DFT results

We ran r²SCAN on Mn3FePt2 (space group Cmmm) and found that its B$_0$ is 148 GPa.